Simulation summary

PBEsol predicts that Li₂SeS (space group P6₃mc) has an electron effective mass of 0.34 m_0.
mBJ gives Na₄MgZnSi₂O₈ (space group P1) an electron effective mass of 0.56 m_0.
r2SCAN+D4 gives a nanosheet of BiSbTe₃ (space group R3m) (2 layers) an electron effective mass of 0.11 m_0.
PBE predicts that Sn₄S₃O₅ (space group P1) (remark: doubtful: the gap is so narrow that the bands may be inverted) has an electron effective mass of 0.36 m_0.